Computed values

When In₂Al₄As₃P₃ (space group No. 156) is calculated with hybrid DFT (HSE06) (remark: doubtful: it includes the strain energy of another functional's geometry), the mixing enthalpy with respect to P3m1 InAl₂As₃ and P3m1 InAl₂P₃ is 16.94 meV atom⁻¹.